First-principles data

monoclinic dicopper tin trisulfide, +1% uniaxial strain along [001] by N12 (remark: without LO-TO splitting) => top zone-centre optical mode 357 1/cm
rhombohedral CdB₂PbO₆ (R3̄), +1.2% biaxial strain in the (10-10) plane by r²SCAN => atomic volume 11.5 Å^3/atom